{"formula": "HfSSe", "sg": "P3m1, No. 156", "xc": "PET-OMAD-S+D3(BJ) (machine-learned potential)", "atomic volume [Å³ per atom]": 21.4}
{"formula": "ClHf₂N", "sg": "P6̄m2, No. 187", "xc": "DFT-PBE", "atomic volume [Å³ per atom]": 14.8}
{"formula": "GeN₄Si₂", "sg": "Pm, No. 6", "case": "uniaxial strain ∥ [100]: +0.5%", "xc": "GFN1-xTB (tight binding)", "atomic volume [Å³ per atom]": 11.8}
{"formula": "CHf₄N₃", "sg": "Pmmm, No. 47", "case": "uniaxial strain ∥ [001]: -1.2%", "xc": "DFT-PBE", "atomic volume [Å³ per atom]": 11.8}
{"formula": "Mo₃N₄Ti", "sg": "P2/m, No. 10", "case": "+1.6% isotropic strain within the (001) plane", "xc": "SevenNet-l3i5 (machine-learned potential)", "atomic volume [Å³ per atom]": 10.3}
{"formula": "BiNa₆P", "sg": "R3̄m, No. 166", "xc": "DFT-PBEsol", "atomic volume [Å³ per atom]": 24.2}
{"formula": "IrNi₂PdSi₄", "sg": "Pm, No. 6", "xc": "SevenNet-0 (machine-learned potential)", "remark": "doubtful: it relaxed to a cell whose proportions differ from the given one's by over 8%", "atomic volume [Å³ per atom]": 13.4}
{"formula": "LiInO2", "sg": "P63/mmc", "case": "at 4 GPa", "xc": "MACE-MPA-0 (machine-learned potential)", "atomic volume [Å³ per atom]": 13.5}